Calculated properties

CH3C(C)C(C)CH3* + O* → CH3C(C)C(C)CH2* + OH* on Ru(0001) by optB88-vdW//rev-vdW-DF2 (remark: the same calculation in rev-vdW-DF2 missed its lab check) → activation barrier from the separately adsorbed reactants 1.52 eV
CH3CH2C(C)O* + O* → CH3CHC(C)O* + OH* on Mo(321) by optB88-vdW//rev-vdW-DF2 (remark: the same calculation in rev-vdW-DF2 missed its lab check) → activation barrier from the separately adsorbed reactants 1.32 eV